Cu₂TiF₈ (P-1, no. 2); r2SCAN+U; magnetization M: 0.00 μB per atom